Relaxed structures from a DFT study of the reaction O-H* + GeBr4 → O-GeBr3* + HBr (first ligand exchange) on hydroxylated α-Al2O3(0001), with 15.3 bridging OH per nm²

They can include metastable forms, forms that only their symmetry keeps from distorting, and reference structures, such as a clean host or a free molecule. Many lattices were held, and may come from another functional. Learned potentials proposed many of the starting structures, and made any amorphous part.

A slab (49 Al, 4 Br, 1 Ge, 21 H and 84 O atoms), relaxed in r2SCAN+rVV10 with the first 35 atoms held:
159
Lattice="12.5758 0 0 -6.2879 10.891 0 0 0 25" pbc="T T F"
Al 0.001 0 6
Al 8.085 1.556 6
Al 3.594 3.112 6
Al -0.897 4.668 6
Al 7.187 6.224 6
Al 2.696 7.78 6
Al -1.796 9.335 6
O 11.002 0.59 6.137
O 1.299 1.069 6.137
O 3.871 1.453 6.137
O 6.511 2.146 6.137
O 9.383 2.625 6.137
O -0.621 3.009 6.137
O 2.019 3.702 6.137
O 4.892 4.181 6.137
O 7.464 4.565 6.137
O -2.472 5.258 6.137
O 0.401 5.737 6.137
O 2.972 6.121 6.137
O 5.612 6.814 6.137
O -4.091 7.293 6.137
O -1.519 7.677 6.137
O 1.121 8.369 6.137
O 3.994 8.848 6.137
O 6.565 9.233 6.137
O -3.37 9.925 6.137
O -0.498 10.404 6.137
O 2.074 10.788 6.137
Al 5.39 1.038 7.002
Al 0.899 2.594 7.002
Al 8.984 4.149 7.002
Al 4.492 5.705 7.002
Al 0.001 7.261 7.002
Al -4.49 8.817 7.002
Al 3.594 10.373 7.002
Al 2.696 0.519 7.279
Al 10.78 2.075 7.279
Al 6.289 3.631 7.278
Al 1.797 5.187 7.278
Al -2.694 6.742 7.279
Al 5.39 8.298 7.279
Al 0.898 9.854 7.278
O 4.276 0.066 8.279
O 6.787 0.559 8.276
O 9.598 0.932 8.277
O -0.216 1.622 8.278
O 2.296 2.115 8.275
O 5.107 2.488 8.276
O 7.869 3.178 8.278
O 10.381 3.671 8.277
O 0.616 4.044 8.276
O 3.378 4.735 8.277
O 5.889 5.227 8.276
O 8.701 5.6 8.277
O -1.114 6.29 8.279
O 1.398 6.783 8.276
O 4.209 7.155 8.277
O 6.971 7.846 8.28
O -3.094 8.338 8.278
O -0.283 8.711 8.278
O 2.479 9.402 8.278
O 4.991 9.894 8.277
O -4.774 10.266 8.278
Al 0.001 -0.001 9.149
Al 8.086 1.555 9.149
Al 3.594 3.111 9.147
Al -0.896 4.666 9.15
Al 7.188 6.222 9.149
Al 2.696 7.779 9.148
Al -1.795 9.334 9.151
Al 5.387 1.038 9.606
Al 0.896 2.595 9.607
Al 8.982 4.15 9.606
Al 4.489 5.706 9.606
Al -0.003 7.262 9.606
Al -4.494 8.817 9.608
Al 3.59 10.373 9.607
O 8.36 0.122 10.46
O 11.186 0.476 10.463
O 1.11 0.962 10.46
O 3.868 1.677 10.457
O 6.697 2.033 10.461
O 9.197 2.52 10.462
O -0.624 3.233 10.457
O 2.207 3.592 10.459
O 4.704 4.076 10.459
O 7.463 4.789 10.457
O -2.287 5.145 10.465
O 0.212 5.631 10.46
O 2.97 6.344 10.459
O 5.797 6.701 10.465
O 8.297 7.188 10.465
O -1.521 7.902 10.461
O 1.305 8.259 10.461
O 3.805 8.743 10.46
O 6.563 9.455 10.462
O -3.186 9.813 10.466
O -0.686 10.3 10.464
Al 2.695 0.519 11.383
Al 10.781 2.073 11.381
Al 6.29 3.628 11.378
Al 1.797 5.184 11.382
Al -2.692 6.741 11.384
Al 5.389 8.295 11.384
Al 0.899 9.853 11.382
Al 12.554 0.019 11.716
Al 8.064 1.576 11.717
Al 3.573 3.132 11.713
Al -0.919 4.687 11.718
Al 7.165 6.242 11.716
Al 2.67 7.799 11.713
Al -1.819 9.357 11.719
O 6.941 0.442 12.606
H 4.818 0.608 12.643
O 9.605 1.099 12.562
O -0.422 1.541 12.621
O 2.439 2.002 12.59
H 0.333 2.156 12.635
O 5.116 2.653 12.551
O 7.662 3.097 12.622
O -2.04 3.552 12.607
H 8.416 3.712 12.643
O 0.625 4.207 12.551
O 3.171 4.65 12.631
O 6.043 5.104 12.595
H 3.923 5.269 12.649
O 8.708 5.766 12.562
O -1.319 6.209 12.626
O 1.543 6.666 12.594
H -0.561 6.821 12.641
O 4.21 7.326 12.56
O 6.761 7.759 12.632
O -2.94 8.22 12.608
O -0.278 8.881 12.564
O 2.27 9.319 12.623
O 5.143 9.776 12.606
H 3.025 9.935 12.643
O -4.769 10.435 12.565
O -2.222 10.88 12.627
H 7.515 8.375 12.652
H 7.347 0.154 13.429
H 2.813 1.742 13.436
H -1.633 3.26 13.428
H 6.436 4.803 13.419
H 1.909 6.389 13.439
H -2.532 7.929 13.429
H 5.547 9.489 13.43
H 9.772 1.365 13.467
H 5.28 2.895 13.464
H 0.817 4.432 13.463
H 8.875 6.025 13.469
H 4.346 7.608 13.466
H -0.108 9.149 13.468
H -4.603 10.707 13.468
Br 4.998 5.969 15.702
Br 3.853 2.42 15.884
Br 1.338 5.225 15.943
Ge 3.436 4.561 16.568
Br 3.538 4.614 18.846

A slab (49 Al, 4 Br, 1 Ge, 21 H and 84 O atoms), relaxed in r2SCAN+rVV10 with the first 35 atoms held:
159
Lattice="12.5758 0 0 -6.2879 10.891 0 0 0 25" pbc="T T F"
Al 0.001 0 6
Al 8.085 1.556 6
Al 3.594 3.112 6
Al -0.897 4.668 6
Al 7.187 6.224 6
Al 2.696 7.78 6
Al -1.796 9.335 6
O 11.002 0.59 6.137
O 1.299 1.069 6.137
O 3.871 1.453 6.137
O 6.511 2.146 6.137
O 9.383 2.625 6.137
O -0.621 3.009 6.137
O 2.019 3.702 6.137
O 4.892 4.181 6.137
O 7.464 4.565 6.137
O -2.472 5.258 6.137
O 0.401 5.737 6.137
O 2.972 6.121 6.137
O 5.612 6.814 6.137
O -4.091 7.293 6.137
O -1.519 7.677 6.137
O 1.121 8.369 6.137
O 3.994 8.848 6.137
O 6.565 9.233 6.137
O -3.37 9.925 6.137
O -0.498 10.404 6.137
O 2.074 10.789 6.137
Al 5.391 1.038 7.002
Al 0.899 2.594 7.002
Al 8.984 4.149 7.002
Al 4.492 5.705 7.002
Al 0.001 7.261 7.002
Al -4.491 8.817 7.002
Al 3.594 10.373 7.002
Al 2.696 0.519 7.278
Al 10.78 2.075 7.278
Al 6.289 3.631 7.278
Al 1.798 5.187 7.279
Al -2.694 6.742 7.278
Al 5.39 8.298 7.279
Al 0.899 9.854 7.278
O 4.277 0.066 8.278
O 6.788 0.559 8.277
O 9.598 0.932 8.276
O -0.215 1.623 8.277
O 2.297 2.115 8.276
O 5.108 2.488 8.277
O 7.869 3.178 8.279
O 10.381 3.671 8.275
O 0.616 4.044 8.277
O 3.378 4.734 8.279
O 5.889 5.227 8.278
O 8.699 5.6 8.277
O -1.114 6.29 8.278
O 1.398 6.782 8.276
O 4.209 7.155 8.278
O 6.97 7.845 8.279
O -3.094 8.338 8.276
O -0.282 8.711 8.277
O 2.479 9.402 8.278
O 4.991 9.894 8.275
O -4.774 10.267 8.276
Al 0.001 -0.001 9.146
Al 8.087 1.555 9.15
Al 3.596 3.11 9.149
Al -0.897 4.666 9.148
Al 2.696 7.778 9.15
Al -1.795 9.334 9.148
Al 7.187 6.222 9.151
Al 5.39 1.038 9.606
Al 0.896 2.595 9.606
Al 8.98 4.15 9.606
Al 4.489 5.706 9.608
Al -0.002 7.261 9.606
Al -4.494 8.817 9.606
Al 3.591 10.374 9.607
O 8.359 0.121 10.458
O 11.19 0.48 10.459
O 1.111 0.964 10.458
O 3.871 1.677 10.455
O 6.696 2.033 10.465
O 9.195 2.519 10.46
O -0.623 3.232 10.458
O 2.204 3.59 10.465
O 4.705 4.076 10.464
O 7.462 4.79 10.461
O -2.288 5.146 10.461
O 0.213 5.631 10.46
O 2.97 6.343 10.462
O 5.797 6.701 10.466
O 8.296 7.188 10.464
O -1.521 7.901 10.459
O 1.305 8.256 10.464
O 3.805 8.742 10.46
O 6.562 9.456 10.456
O -3.184 9.812 10.46
O -0.684 10.298 10.461
Al 2.698 0.516 11.375
Al 10.781 2.072 11.381
Al 6.291 3.629 11.383
Al 1.796 5.184 11.384
Al -2.694 6.741 11.381
Al 5.39 8.298 11.382
Al 0.9 9.852 11.382
Al 12.557 0.02 11.712
Al 8.065 1.575 11.718
Al 3.573 3.13 11.715
Al -0.923 4.687 11.713
Al 7.163 6.245 11.719
Al 2.673 7.798 11.717
Al -1.817 9.355 11.716
O -4.764 10.431 12.548
O 6.942 0.441 12.606
H 4.824 0.6 12.642
O 9.609 1.095 12.552
O -0.42 1.538 12.631
O 2.45 1.992 12.592
H 0.332 2.158 12.647
O 5.115 2.654 12.562
O 7.664 3.097 12.626
O -2.05 3.554 12.593
H 8.422 3.709 12.64
O 0.617 4.213 12.56
O 3.167 4.647 12.632
O 6.043 5.108 12.608
O 8.706 5.769 12.563
O -1.323 6.207 12.622
O 1.55 6.664 12.607
H -0.569 6.823 12.643
O 4.214 7.324 12.565
O 6.761 7.768 12.627
O -2.94 8.221 12.606
H 7.514 8.386 12.641
O -0.276 8.878 12.562
O 2.272 9.321 12.622
O 5.135 9.781 12.591
H 3.027 9.936 12.636
O -2.219 10.876 12.621
H 3.922 5.263 12.653
H 7.345 0.151 13.429
H 2.844 1.688 13.415
H -1.683 3.277 13.438
H 6.45 4.816 13.429
H 1.953 6.377 13.431
H -2.535 7.932 13.428
H 5.511 9.519 13.435
H 9.802 1.319 13.463
H 5.282 2.911 13.469
H 0.753 4.494 13.465
H 8.878 6.032 13.467
H 4.38 7.596 13.468
H -0.11 9.143 13.468
H -4.596 10.668 13.461
Br 1.46 2.871 15.683
Br 10.377 2.13 15.947
Br 6.597 10.21 15.874
Ge -0.098 1.462 16.557
Br 0.024 1.513 18.834

A slab (49 Al, 3 Br, 1 Ge, 20 H and 84 O atoms), relaxed in r2SCAN+rVV10 with the first 35 atoms held:
157
Lattice="12.5758 0 0 -6.2879 10.891 0 0 0 25" pbc="T T F"
Al 0.001 0 6
Al 8.085 1.556 6
Al 3.594 3.112 6
Al -0.897 4.668 6
Al 7.187 6.224 6
Al 2.696 7.78 6
Al -1.796 9.335 6
O 11.002 0.59 6.137
O 1.299 1.069 6.137
O 3.871 1.453 6.137
O 6.511 2.146 6.137
O 9.383 2.625 6.137
O -0.621 3.009 6.137
O 2.019 3.702 6.137
O 4.892 4.181 6.137
O 7.464 4.565 6.137
O -2.472 5.258 6.137
O 0.401 5.737 6.137
O 2.972 6.121 6.137
O 5.612 6.814 6.137
O -4.091 7.293 6.137
O -1.519 7.677 6.137
O 1.121 8.369 6.137
O 3.994 8.848 6.137
O 6.565 9.233 6.137
O -3.37 9.925 6.137
O -0.498 10.404 6.137
O 2.074 10.789 6.137
Al 5.391 1.038 7.002
Al 0.899 2.594 7.002
Al 8.984 4.149 7.002
Al 4.492 5.705 7.002
Al 0.001 7.261 7.002
Al -4.491 8.817 7.002
Al 3.594 10.373 7.002
Al 2.696 0.519 7.276
Al 10.779 2.075 7.278
Al 6.29 3.631 7.278
Al 1.797 5.187 7.279
Al -2.694 6.742 7.279
Al 5.391 8.299 7.28
Al 0.899 9.856 7.278
O 4.277 0.067 8.274
O 6.79 0.561 8.275
O 9.599 0.932 8.277
O -0.215 1.622 8.276
O 2.297 2.113 8.271
O 5.108 2.488 8.275
O 7.87 3.179 8.278
O 10.38 3.671 8.273
O 0.617 4.047 8.278
O 3.376 4.738 8.284
O 5.889 5.226 8.272
O 8.701 5.6 8.276
O -1.109 6.288 8.282
O 1.4 6.784 8.283
O 4.202 7.152 8.287
O 6.971 7.846 8.275
O -3.092 8.339 8.273
O -0.278 8.71 8.278
O 2.475 9.403 8.281
O 4.99 9.894 8.275
O -4.774 10.267 8.274
Al 3.597 3.107 9.144
Al -0.899 4.663 9.149
Al 7.187 6.221 9.147
Al -1.793 9.335 9.145
Al -6.286 10.889 9.148
Al 8.087 1.557 9.151
Al 2.691 7.785 9.156
Al 5.393 1.038 9.605
Al 0.894 2.589 9.602
Al 8.983 4.152 9.607
Al 4.487 5.706 9.611
Al 0 7.263 9.611
Al -4.491 8.818 9.603
Al 3.591 10.377 9.607
O -0.625 3.238 10.448
O 2.215 3.575 10.445
O 5.804 6.7 10.448
O 8.362 0.123 10.461
O 11.189 0.48 10.46
O 1.112 0.964 10.459
O 3.874 1.675 10.458
O 6.699 2.035 10.463
O 9.2 2.522 10.462
O 4.711 4.073 10.456
O 7.465 4.79 10.457
O -2.281 5.148 10.459
O 0.231 5.645 10.485
O 2.945 6.344 10.497
O 8.299 7.188 10.456
O -1.524 7.901 10.451
O 1.307 8.249 10.49
O 3.804 8.742 10.453
O 6.565 9.459 10.451
O -3.186 9.816 10.456
O -0.683 10.3 10.452
Al 2.695 0.519 11.381
Al 10.786 2.079 11.384
Al 6.297 3.631 11.385
Al 1.813 5.141 11.369
Al -2.7 6.744 11.379
Al 5.402 8.299 11.37
Al 0.9 9.861 11.388
Al 12.553 0.017 11.718
Al 8.069 1.579 11.722
Al 3.589 3.123 11.709
Al -0.917 4.698 11.72
Al 7.166 6.245 11.715
Al 2.697 7.811 11.733
Al -1.823 9.36 11.705
O 0.64 4.244 12.512
O 4.252 7.313 12.506
O -0.278 8.889 12.536
O 6.939 0.447 12.601
H 4.822 0.603 12.641
O 9.612 1.108 12.563
O -0.416 1.544 12.616
O 2.443 2.011 12.598
H 0.355 2.137 12.618
O 5.12 2.656 12.564
O 7.665 3.101 12.621
O -2.03 3.563 12.605
H 8.417 3.72 12.646
O 3.175 4.656 12.589
O 6.04 5.113 12.598
H 3.924 5.279 12.611
O 8.707 5.768 12.557
O -1.327 6.222 12.612
H -0.619 6.888 12.609
O 6.769 7.769 12.611
O -2.941 8.227 12.598
H 7.526 8.381 12.641
O 2.279 9.329 12.629
O 5.133 9.778 12.586
O -4.765 10.439 12.555
O -2.221 10.88 12.615
H 3.032 9.947 12.664
O 1.606 6.741 12.83
H 7.299 0.168 13.447
H 2.822 1.73 13.437
H -1.652 3.288 13.445
H 0.887 4.195 13.439
H 6.42 4.838 13.437
H 4.464 7.465 13.429
H -2.555 7.956 13.437
H 5.466 9.49 13.44
H 9.777 1.353 13.474
H 5.282 2.911 13.473
H 8.883 6.02 13.465
H -0.172 9.136 13.458
H -4.593 10.664 13.469
Ge 1.665 6.746 14.55
Br 1.53 4.676 15.592
Br 3.507 7.7 15.594
Br -0.096 7.879 15.559

A slab (49 Al, 3 Br, 1 Ge, 20 H and 84 O atoms), relaxed in r2SCAN+rVV10 with the first 35 atoms held:
157
Lattice="12.5758 0 0 -6.2879 10.891 0 0 0 25" pbc="T T F"
Al 0.001 0 6
Al 8.085 1.556 6
Al 3.594 3.112 6
Al -0.897 4.668 6
Al 7.187 6.224 6
Al 2.696 7.78 6
Al -1.796 9.335 6
O 11.002 0.59 6.137
O 1.299 1.069 6.137
O 3.871 1.453 6.137
O 6.511 2.146 6.137
O 9.383 2.625 6.137
O -0.621 3.009 6.137
O 2.019 3.702 6.137
O 4.892 4.181 6.137
O 7.464 4.565 6.137
O -2.472 5.258 6.137
O 0.401 5.737 6.137
O 2.972 6.121 6.137
O 5.612 6.814 6.137
O -4.091 7.293 6.137
O -1.519 7.677 6.137
O 1.121 8.369 6.137
O 3.994 8.848 6.137
O 6.565 9.233 6.137
O -3.37 9.925 6.137
O -0.498 10.404 6.137
O 2.074 10.789 6.137
Al 5.391 1.038 7.002
Al 0.899 2.594 7.002
Al 8.984 4.149 7.002
Al 4.492 5.705 7.002
Al 0.001 7.261 7.002
Al -4.491 8.817 7.002
Al 3.594 10.373 7.002
Al 2.695 0.518 7.276
Al 10.779 2.074 7.278
Al 6.29 3.631 7.278
Al 1.797 5.188 7.279
Al -2.694 6.743 7.278
Al 5.39 8.299 7.282
Al 0.9 9.856 7.277
O 4.278 0.068 8.274
O 6.79 0.563 8.275
O 9.6 0.933 8.277
O -0.214 1.622 8.28
O 2.297 2.113 8.272
O 5.109 2.488 8.275
O 7.871 3.179 8.278
O 10.382 3.67 8.274
O 0.617 4.046 8.279
O 3.374 4.736 8.284
O 5.887 5.225 8.274
O 8.701 5.599 8.274
O -1.108 6.288 8.281
O 1.4 6.783 8.282
O 4.2 7.149 8.289
O 6.97 7.846 8.275
O -3.091 8.34 8.27
O -0.277 8.711 8.277
O 2.475 9.403 8.28
O 4.99 9.894 8.275
O -4.774 10.268 8.275
Al 3.596 3.106 9.138
Al -0.898 4.663 9.145
Al 7.185 6.222 9.145
Al -1.792 9.336 9.142
Al 8.09 1.557 9.153
Al 2.691 7.787 9.158
Al 6.288 10.886 9.156
Al 5.398 1.039 9.605
Al 0.891 2.583 9.601
Al 8.982 4.151 9.605
Al 4.486 5.707 9.614
Al 0.003 7.266 9.608
Al -4.494 8.821 9.604
Al 3.593 10.375 9.611
O 8.309 7.188 10.446
O -1.52 7.903 10.448
O -0.678 10.301 10.45
O 8.362 0.126 10.459
O 11.189 0.481 10.464
O 1.113 0.964 10.465
O 3.875 1.674 10.456
O 6.699 2.041 10.464
O 9.201 2.523 10.462
O -0.619 3.24 10.456
O 2.208 3.57 10.452
O 4.702 4.074 10.461
O 7.467 4.794 10.455
O -2.28 5.15 10.454
O 0.229 5.645 10.483
O 2.936 6.326 10.498
O 5.803 6.7 10.453
O 1.31 8.243 10.489
O 3.803 8.738 10.451
O 6.564 9.46 10.455
O -3.183 9.817 10.455
Al 2.694 0.517 11.38
Al 10.786 2.076 11.387
Al 6.297 3.646 11.389
Al 1.797 5.131 11.356
Al -2.692 6.75 11.375
Al 5.401 8.297 11.399
Al 0.909 9.856 11.385
Al 12.55 0.009 11.734
Al 8.065 1.585 11.723
Al 3.601 3.112 11.698
Al -0.931 4.698 11.712
Al 7.189 6.258 11.707
Al 2.719 7.795 11.733
Al -1.817 9.362 11.699
O -0.275 8.893 12.538
O 6.942 0.446 12.603
H 4.837 0.597 12.633
O 9.608 1.111 12.563
O -0.42 1.543 12.623
O 2.466 2.007 12.616
H 0.346 2.142 12.646
O 5.129 2.665 12.566
O 7.66 3.11 12.621
O -2.038 3.563 12.603
O 0.616 4.26 12.554
O 3.188 4.661 12.558
O 6.04 5.147 12.584
O 8.722 5.769 12.552
O -1.324 6.224 12.609
H 4.463 6.419 12.647
H -0.61 6.882 12.618
O 4.257 7.365 12.565
O 6.8 7.779 12.594
O -2.934 8.231 12.593
H 7.551 8.397 12.619
O 2.284 9.324 12.617
O 5.119 9.774 12.579
O -4.759 10.443 12.555
O -2.213 10.881 12.613
H 8.412 3.728 12.653
H 3.044 9.933 12.665
O 1.623 6.765 12.865
H 7.314 0.167 13.445
H 2.875 1.671 13.419
H -1.661 3.283 13.441
H -2.552 7.961 13.434
H 5.349 9.41 13.439
H 9.78 1.337 13.477
H 5.325 2.896 13.474
H 0.722 4.44 13.492
H 2.879 4.524 13.459
H 6.369 4.91 13.454
H 8.889 6.028 13.459
H -0.195 9.174 13.453
H -4.596 10.641 13.477
Ge 1.743 7.004 14.565
Br 1.809 4.889 15.606
Br -0.148 7.91 15.566
Br 3.465 8.123 15.575

A slab (49 Al, 3 Br, 1 Ge, 20 H and 84 O atoms), relaxed in r2SCAN+rVV10 with the first 35 atoms held:
157
Lattice="12.5758 0 0 -6.2879 10.891 0 0 0 25" pbc="T T F"
Al 0.001 0 6
Al 8.085 1.556 6
Al 3.594 3.112 6
Al -0.897 4.668 6
Al 7.187 6.224 6
Al 2.696 7.78 6
Al -1.796 9.335 6
O 11.002 0.59 6.137
O 1.299 1.069 6.137
O 3.871 1.453 6.137
O 6.511 2.146 6.137
O 9.383 2.625 6.137
O -0.621 3.009 6.137
O 2.019 3.702 6.137
O 4.892 4.181 6.137
O 7.464 4.565 6.137
O -2.472 5.258 6.137
O 0.401 5.737 6.137
O 2.972 6.121 6.137
O 5.612 6.814 6.137
O -4.091 7.293 6.137
O -1.519 7.677 6.137
O 1.121 8.369 6.137
O 3.994 8.848 6.137
O 6.565 9.233 6.137
O -3.37 9.925 6.137
O -0.498 10.404 6.137
O 2.074 10.789 6.137
Al 5.391 1.038 7.002
Al 0.899 2.594 7.002
Al 8.984 4.149 7.002
Al 4.492 5.705 7.002
Al 0.001 7.261 7.002
Al -4.491 8.817 7.002
Al 3.594 10.373 7.002
Al 2.695 0.518 7.281
Al 10.78 2.073 7.279
Al 6.29 3.63 7.277
Al 1.799 5.187 7.279
Al -2.695 6.743 7.275
Al 5.389 8.299 7.28
Al 0.9 9.855 7.276
O 4.278 0.069 8.278
O 6.788 0.559 8.274
O 9.6 0.931 8.275
O -0.213 1.623 8.278
O 2.296 2.124 8.291
O 5.11 2.492 8.282
O 7.871 3.176 8.275
O 10.381 3.67 8.272
O 0.623 4.043 8.285
O 3.377 4.728 8.288
O 5.884 5.22 8.279
O 8.699 5.598 8.271
O -1.116 6.291 8.271
O 1.4 6.78 8.275
O 4.203 7.148 8.281
O 6.971 7.845 8.274
O -3.092 8.34 8.272
O -0.283 8.712 8.274
O 2.479 9.402 8.273
O 4.992 9.894 8.274
O -4.773 10.269 8.276
Al 8.089 1.552 9.148
Al -0.901 4.667 9.139
Al 7.186 6.221 9.143
Al -1.796 9.336 9.145
Al 0.002 0 9.155
Al 3.603 3.109 9.158
Al 2.693 7.784 9.152
Al 5.396 1.037 9.608
Al 0.898 2.594 9.617
Al 8.978 4.146 9.601
Al 4.487 5.704 9.614
Al -0.001 7.27 9.596
Al -4.494 8.819 9.603
Al 3.595 10.369 9.607
O 7.466 4.789 10.449
O 0.191 5.631 10.438
O 8.309 7.185 10.446
O 1.315 8.251 10.45
O 3.806 8.732 10.447
O 8.364 0.12 10.456
O 11.189 0.475 10.462
O 1.112 0.965 10.463
O 3.866 1.677 10.453
O 6.705 2.036 10.455
O 9.201 2.518 10.458
O -0.626 3.232 10.455
O 2.213 3.609 10.525
O 4.688 4.079 10.501
O -2.294 5.144 10.454
O 2.961 6.306 10.482
O 5.804 6.701 10.453
O -1.516 7.901 10.454
O 6.566 9.46 10.454
O -3.18 9.81 10.456
O -0.677 10.297 10.46
Al 2.694 0.506 11.377
Al 10.781 2.064 11.383
Al 6.306 3.64 11.386
Al 1.731 5.201 11.36
Al -2.691 6.743 11.374
Al 5.398 8.3 11.396
Al 0.917 9.838 11.378
Al 12.552 0.008 11.733
Al 8.067 1.574 11.714
Al 3.595 3.102 11.738
Al -0.948 4.679 11.7
Al 7.191 6.257 11.701
Al 2.718 7.783 11.725
Al -1.809 9.35 11.709
O 5.155 2.645 12.529
O 1.563 6.65 12.541
O 6.948 0.434 12.61
H 4.836 0.581 12.623
O 9.604 1.099 12.561
O -0.424 1.539 12.622
O 2.451 1.973 12.593
H 0.335 2.148 12.647
O 7.663 3.098 12.619
O 10.526 3.549 12.604
O 0.601 4.229 12.551
O 6.044 5.138 12.567
O 8.719 5.764 12.552
O -1.318 6.21 12.607
H 4.515 6.443 12.636
H -0.583 6.846 12.6
O 4.249 7.373 12.582
O 6.795 7.774 12.596
O -2.935 8.22 12.593
H 7.541 8.397 12.622
O -0.27 8.871 12.566
O 2.279 9.303 12.609
O 5.119 9.775 12.578
O -4.761 10.426 12.554
O -2.213 10.866 12.614
H 8.419 3.71 12.66
H 3.045 9.903 12.654
O 3.226 4.561 12.871
H 7.37 0.144 13.424
H 2.803 1.663 13.435
H 5.446 2.588 13.439
H -1.649 3.266 13.431
H 6.367 4.899 13.44
H -2.552 7.938 13.428
H 5.36 9.407 13.433
H 9.775 1.349 13.47
H 0.647 4.54 13.46
H 8.866 6.028 13.461
H 1.556 6.587 13.498
H -0.129 9.185 13.461
H -4.593 10.635 13.474
Ge 3.363 4.569 14.581
Br 4.945 5.938 15.514
Br 3.786 2.51 15.575
Br 1.387 5.267 15.615

A slab (49 Al, 3 Br, 1 Ge, 20 H and 84 O atoms), relaxed in r2SCAN+rVV10 with the first 35 atoms held:
157
Lattice="12.5758 0 0 -6.2879 10.891 0 0 0 25" pbc="T T F"
Al 0.001 0 6
Al 8.085 1.556 6
Al 3.594 3.112 6
Al -0.897 4.668 6
Al 7.187 6.224 6
Al 2.696 7.78 6
Al -1.796 9.335 6
O 11.002 0.59 6.137
O 1.299 1.069 6.137
O 3.871 1.453 6.137
O 6.511 2.146 6.137
O 9.383 2.625 6.137
O -0.621 3.009 6.137
O 2.019 3.702 6.137
O 4.892 4.181 6.137
O 7.464 4.565 6.137
O -2.472 5.258 6.137
O 0.401 5.737 6.137
O 2.972 6.121 6.137
O 5.612 6.814 6.137
O -4.091 7.293 6.137
O -1.519 7.677 6.137
O 1.121 8.369 6.137
O 3.994 8.848 6.137
O 6.565 9.233 6.137
O -3.37 9.925 6.137
O -0.498 10.404 6.137
O 2.074 10.788 6.137
Al 5.39 1.038 7.002
Al 0.899 2.594 7.002
Al 8.984 4.149 7.002
Al 4.492 5.705 7.002
Al 0.001 7.261 7.002
Al -4.49 8.817 7.002
Al 3.594 10.373 7.002
Al 2.695 0.516 7.28
Al 10.778 2.072 7.28
Al 6.292 3.629 7.278
Al 1.797 5.191 7.275
Al -2.695 6.744 7.278
Al 5.391 8.299 7.279
Al 0.899 9.855 7.28
O 4.274 0.071 8.284
O 6.785 0.56 8.28
O 9.598 0.931 8.279
O -0.216 1.625 8.284
O 2.294 2.117 8.282
O 5.108 2.489 8.281
O 7.872 3.174 8.282
O 10.386 3.663 8.278
O 0.614 4.043 8.282
O 3.379 4.731 8.276
O 5.891 5.221 8.274
O 8.703 5.594 8.275
O -1.115 6.292 8.273
O 1.399 6.785 8.276
O 4.212 7.154 8.269
O 6.975 7.844 8.274
O -3.094 8.341 8.272
O -0.284 8.715 8.278
O 2.476 9.404 8.277
O 4.991 9.895 8.274
O -4.776 10.27 8.276
Al 3.6 3.111 9.136
Al -0.906 4.67 9.141
Al 7.196 6.22 9.149
Al 8.086 1.55 9.16
Al 2.702 7.789 9.153
Al -1.8 9.336 9.158
Al 6.285 10.886 9.152
Al 5.39 1.033 9.616
Al 0.892 2.583 9.602
Al 8.98 4.139 9.614
Al 4.512 5.71 9.591
Al -0.01 7.282 9.6
Al -4.493 8.813 9.606
Al 3.586 10.372 9.616
O 0.208 5.632 10.438
O 2.983 6.346 10.42
O 5.816 6.696 10.438
O -1.53 7.907 10.446
O 3.801 8.737 10.45
O 8.355 0.121 10.465
O 11.186 0.476 10.468
O 1.103 0.96 10.467
O 3.853 1.685 10.465
O 6.691 2.036 10.471
O 9.205 2.516 10.476
O -0.593 3.23 10.502
O 2.199 3.612 10.467
O 4.694 4.081 10.476
O 7.461 4.781 10.461
O -2.279 5.13 10.451
O 8.306 7.18 10.453
O 1.308 8.241 10.476
O 6.559 9.449 10.452
O -3.191 9.814 10.463
O -0.688 10.296 10.472
Al 1.803 5.249 11.244
Al 2.679 0.509 11.385
Al 10.788 2.064 11.418
Al 6.297 3.626 11.406
Al -2.691 6.74 11.373
Al 5.39 8.275 11.378
Al 0.901 9.848 11.407
Al 8.064 1.571 11.734
Al 3.586 3.123 11.695
Al -0.909 4.688 11.712
Al 7.174 6.236 11.717
Al -1.821 9.363 11.735
Al 6.243 10.858 11.721
Al 2.678 7.789 11.753
O 8.716 5.753 12.549
O 4.244 7.293 12.48
O 4.035 0.009 12.612
O 6.926 0.444 12.598
O 9.605 1.107 12.573
O 2.353 2.077 12.562
O 5.089 2.663 12.577
O 7.654 3.095 12.627
O -1.982 3.553 12.624
O 3.191 4.681 12.649
O 6.019 5.117 12.582
H 3.966 5.292 12.641
O -1.316 6.213 12.552
O 1.616 6.585 12.623
H -0.597 6.862 12.633
O 6.772 7.755 12.604
O -2.943 8.218 12.603
H 7.531 8.362 12.641
O -0.277 8.872 12.553
O 2.263 9.308 12.626
O 5.112 9.739 12.583
O -4.772 10.449 12.556
H 4.791 0.62 12.665
O -0.454 1.459 12.666
H 1.071 3.442 12.73
H 8.391 3.73 12.664
O 0.713 4.349 12.663
H 3.027 9.91 12.675
H 0.394 1.899 12.787
H 4.388 7.344 13.434
H 7.236 0.17 13.465
H 9.778 1.307 13.494
H 2.589 1.927 13.488
H 5.235 2.875 13.5
H -1.655 3.335 13.502
H 6.299 4.904 13.477
H 8.9 5.974 13.464
H -2.578 7.943 13.45
H -0.056 8.901 13.487
H 5.406 9.455 13.453
H -4.57 10.586 13.482
Ge 1.807 5.512 14.069
Br 1.922 3.445 15.375
Br 0.037 6.416 15.379
Br 3.585 6.5 15.378
